| Formula | System | Functional | Remark | Transition-state destabilisation relative to the clean surface, both energies referenced to the gas (positive = less stable) [eV] |
|---|---|---|---|---|
| the reaction Ir(EtCp)(chd)* → Ir(EtCp)* + chd* on Ir(211) precovered with 7.7 CO per nm² | 1.82 nm² cell, chd: 1,3-cyclohexadiene | rev-vdW-DF2 | this method missed its lab check on clean surfaces' barriers; the barrier may be far too high, as the path may not begin at the reactant's lowest pose; the saddle has no imaginary mode on a rigid slab; the clean surface's value is doubtful | 3.41 |
| the reaction TiI4* → TiI3* + I* on Al-terminated γ-TiAl(110) precovered with 8.8 H per nm² | 1.37 nm² cell | r2SCAN+rVV10//rev-vdW-DF2 | the same calculation in rev-vdW-DF2 missed its lab check on clean surfaces' barriers; the energy of spin polarization is rev-vdW-DF2's; the slab's lower magnetic state isn't used; it binds differently on the clean surface; DFT didn't follow the whole path; the clean surface's value is doubtful | -1.61 |
| the reaction RuCl4* + Zn* → RuCl3* + ZnCl* on Ru(0001) precovered with 15.7 Zn per nm² | 1.02 nm² cell | RPBE//rev-vdW-DF2 | the path's real top is probably higher; the clean surface's value is doubtful; the barrier may be too low, as DFT didn't follow the whole path; only an estimate, as no saddle converged; the top lies below the separated reactants or products | 2.53 |
| the reaction WCl5* → WCl4* + Cl* on Si-terminated tetragonal WSi2(112) precovered with 6.4 Cl per nm² | 1.24 nm² cell | RPBE//rev-vdW-DF2 | the layer has a lower arrangement that the search missed; the saddle has no imaginary mode on a rigid slab; the surface itself rearranges; the layer rearranges into a lower form than its reference; may include a further rebuilding of the surface; it binds differently on the clean surface | 4.50 |
| reaction SiH3N(CH3)2* → SiH2N(CH3)2* + H* on Si-terminated IrSi(011) (axes b < a < c) precovered with 2.5 CH2CHCH2 per nm² | 1.57 nm² surface supercell | rev-vdW-DF2 | this method missed its lab check on clean surfaces' barriers; the layer rearranges into a higher form than its reference, and a lower one may exist; the clean surface's value is doubtful | 1.14 |
| CH₃CH(CH₃)OH* dissociation into CH₃C(CH₃)OH* + H* on the Mo(110) surface at an acac coverage of 2.3 nm⁻² | 1.75 nm² cell, acac: acetylacetonate | r2SCAN+rVV10//rev-vdW-DF2 | the same calculation in rev-vdW-DF2 missed its lab check on clean surfaces' barriers; the layer has a lower arrangement that the search missed; the barrier may be too high, as the path starts above the reactants' lowest state; the clean surface's cell may differ in width | 0.59 |
| reaction Rh(C2H4)2(acac)* → Rh(CH3C(O)CHC(CH2)O)(C2H4)2* + H* on Rh(111) precovered with 11.4 Al per nm² | 1.57 nm² cell, acac: acetylacetonate | r2SCAN+rVV10//rev-vdW-DF2 | the same calculation in rev-vdW-DF2 missed its lab check on clean surfaces' barriers; the layer has a lower arrangement that the search missed; the barrier may be far too high, as the path may not begin at the reactant's lowest pose; the surface itself rearranges; the search may have missed a lower arrangement of the layer; the slab's lower magnetic state isn't used; the clean surface's value is doubtful; it binds differently on the clean surface | -0.46 |
| the reaction Ni(tmeda)Cl2* → Ni(CH3N(CH2)CH2CH2N(CH3)CH3)Cl2* + H* on Ni/Si-terminated NiSi(111) precovered with 5.2 Cl per nm² | 1.54 nm² cell, tmeda: tetramethylethylenediamine | rev-vdW-DF2 | this method missed its lab check on clean surfaces' barriers; the layer rearranges into a higher form than its reference, and a lower one may exist; the search may have missed a lower arrangement of the layer; it binds differently on the clean surface | 1.29 |
| the reaction Ru(PF3)2* → Ru(PF3)* + PF3* on Ru/Si-terminated CsCl-type RuSi(110) precovered with 14.4 Si per nm² | 0.97 nm² cell | optB88-vdW//rev-vdW-DF2 | the same calculation in rev-vdW-DF2 missed its lab check on clean surfaces' barriers; the barrier may be too high, as the path starts above the reactants' lowest state; the surface itself rearranges; the clean surface was searched harder than the layer; it binds differently on the clean surface; the clean surface's value is doubtful | -0.66 |
| CH₃CHCH₂* dissociation to CH₂CHCH₂* and H* on the Al/Rh-terminated RhAl(110) surface at a preadsorbed Al(CH₃) coverage of 5.9 nm⁻² | 1.01 nm² surface supercell | r2SCAN+rVV10//rev-vdW-DF2 | the same calculation in rev-vdW-DF2 missed its lab check on clean surfaces' barriers; the layer rearranges into a higher form than its reference, and a lower one may exist; it binds differently on the clean surface | 2.86 |
| Br transfer to the surface (TaBr₅* → TaBr₄* + Br*) on the Al-terminated Al₃Ta(110) slab with a preadsorbed H layer of 17.2 atoms nm⁻² | 1.4 nm² surface supercell | RPBE//rev-vdW-DF2 | the saddle has no imaginary mode on a rigid slab; the surface itself rearranges; the layer rearranges into a higher form than its reference, and a lower one may exist; the search may have missed a lower arrangement of the layer; may include a further rebuilding of the surface; the saddle is mainly another motion than the bond's breaking; it binds differently on the clean surface | 0.99 |
| reaction Si2Cl6* → 2 SiCl3* on Si-terminated PtSi(011) (axes b < a < c) precovered with 15.8 Si per nm² | 1.58 nm² surface supercell | RPBE//rev-vdW-DF2 | the search may have missed a lower arrangement of the layer; DFT didn't follow the whole path; the clean surface's value is doubtful; it binds differently on the clean surface | 0.54 |
| the reaction SiH3N(CH3)2* → N(CH3)2* + SiH3* on Co/Si-terminated CoSi(100) precovered with 3.4 CO per nm² | 1.17 nm² cell | optB88-vdW//rev-vdW-DF2 | the same calculation in rev-vdW-DF2 missed its lab check on clean surfaces' barriers; only an estimate, as no saddle converged; the clean surface's value is doubtful | 0.01 |
| F transfer to the surface (MoF₆* → MoF₅* + F*) on the Si-terminated Mo₃Si(110) slab with a preadsorbed I layer of 5.2 atoms nm⁻² | 1.35 nm² surface supercell | optB88-vdW//rev-vdW-DF2 | the same calculation in rev-vdW-DF2 missed its lab check on clean surfaces' barriers; it binds differently on the clean surface | 0.10 |
| the reaction AlH(CH3)2* → Al(CH3)2* + H* on Al/Sc-terminated Al3Sc(111) precovered with 2.5 (MeCp) per nm² | 2.03 nm² cell | r2SCAN+rVV10//rev-vdW-DF2 | the same calculation in rev-vdW-DF2 missed its lab check on clean surfaces' barriers; the surface itself rearranges; the layer rearranges into a higher form than its reference, and a lower one may exist; may include a further rebuilding of the surface; the clean surface was searched harder than the layer; the clean surface's cell may differ in width | 0.68 |
| the reaction SiHCl3* → SiHCl2* + Cl* on Si-terminated TaSi2(10-12) precovered with 7.9 Cl per nm² | 1.53 nm² cell | r2SCAN+rVV10//rev-vdW-DF2 | the same calculation in rev-vdW-DF2 missed its lab check on clean surfaces' barriers; the layer has a lower arrangement that the search missed; the surface itself rearranges; counts from the reactant's rearranged layer; the top may be too high, as its layer is in a higher form than the reactant's; may include a further rebuilding of the surface; it binds differently on the clean surface | 1.81 |
| step TiCl₄* + H* → TiCl₃* + HCl* on Al-terminated Al₃Ti(110) at a pre-existing H coverage of 17.1 per nm² | 1.4 nm² surface supercell | r2SCAN+rVV10//rev-vdW-DF2 | the same calculation in rev-vdW-DF2 missed its lab check on clean surfaces' barriers; the barrier may be far too high, as the path may not begin at the reactant's lowest pose; the surface itself rearranges; the layer rearranges into a higher form than its reference, and a lower one may exist; the search may have missed a lower arrangement of the layer; it binds differently on the clean surface | 1.72 |
| reaction SiH3Cl* → SiH3* + Cl* on Si-terminated C54-TiSi2(111) precovered with 3.9 (Cp) per nm² | 1.82 nm² surface supercell | r2SCAN+rVV10//rev-vdW-DF2 | the same calculation in rev-vdW-DF2 missed its lab check on clean surfaces' barriers; the layer has a lower arrangement that the search missed; the surface itself rearranges; DFT didn't follow the whole path; the clean surface's value is doubtful; the clean surface's cell may differ in width; it binds differently on the clean surface | 0.83 |